- BaSrTe4O12 (space group Amm2): r²SCAN mean distance from Sr to its 10 nearest neighbours 2.920 Å